Computed values

With MS-PBEl, we obtain for AgBSnO4 (No. 82) a calculated smallest direct gap of 1.207 eV. Calculations on Y2SSe2 (No. 71) ((100) biaxial strain, ε = -3%) with MS2 yield a calculated smallest direct gap of 1.891 eV. Calculations on zinc carbodiimide (ZnCN2) (No. 122) (pressurized to 2 GPa) with AM05+U yield a calculated smallest direct gap of 4.230 eV. Calculations on the cadmium mercury beryllium oxide CdHg2Be2O5 (No. 160) with DFT (r2SCAN) yield a calculated smallest direct gap of 0.152 eV. Calculations on the barium copper phosphide BaCuP (No. 109) with DFT (LDA) yield a calculated smallest direct gap of 0.228 eV. Calculations on Sr2SbSnAs (P21/m) with evGW@r2SCAN yield a calculated smallest direct gap of 1.389 eV. Calculations on the yttrium scandium aluminum nitride Y2Sc2AlN5 (No. 166) with hybrid DFT (HSE06) yield a calculated smallest direct gap of 2.239 eV. Calculations on RbAlPH (No. 186) ((0001) biaxial strain, ε = +3%) with hybrid DFT (HSE06) yield a calculated smallest direct gap of 3.273 eV, an energy relative to the unstrained cell of 13.06 meV/atom and a mean in-plane stress, positive in tension of 3.080 GPa. Calculations on Rb2BeCdAs2 (P-4m2) with MN15-L yield a calculated smallest direct gap of 0.703 eV. Calculations on Rb2H2S (No. 15) with AM05 yield a calculated smallest direct gap of 3.406 eV. With B1WC, we obtain for In2SbGaAlAs5 (Cm) a calculated smallest direct gap of 1.145 eV. With DD-RSH-CAM, we obtain for the rubidium potassium gold arsenide RbKAuAs (No. 40) (pressurized to 3 GPa) a calculated smallest direct gap of 1.992 eV.